Relaxed structures from a DFT study of the gas-phase protolysis Pt(CH3)3Cp + HCOOH → Pt(HCOO)(CH3)3 + CpH

They can include metastable forms and fragments. Learned potentials proposed many of the starting structures.

The products' complex (9 C, 16 H, 2 O and 1 Pt atoms, singlet), relaxed in ωB97X-D3(BJ):
28
pbc="F F F"
Pt 0.706 0.442 -0.303
C 1.673 1.809 -1.424
H 2.456 2.254 -0.792
H 2.134 1.267 -2.264
H 1.013 2.598 -1.808
C -0.27 1.959 0.614
H -0.189 2.896 0.044
H 0.214 2.096 1.595
H -1.335 1.73 0.758
C -0.827 0.501 -1.613
H -1.775 0.262 -1.106
H -0.936 1.485 -2.092
H -0.622 -0.252 -2.392
C -1.566 -2.161 0.137
H -1.73 -3.237 0.335
C -2.465 -1.316 0.998
H -3.553 -1.298 0.909
C -1.724 -0.609 1.874
H -2.097 0.082 2.633
C -0.294 -0.901 1.647
H 0.525 -0.574 2.291
C -0.185 -1.784 0.606
H 0.718 -2.304 0.287
O 2.591 0.09 0.864
C 2.991 -0.744 0.004
H 3.987 -1.214 0.133
O 2.285 -1.058 -0.993
H -1.725 -2.019 -0.943
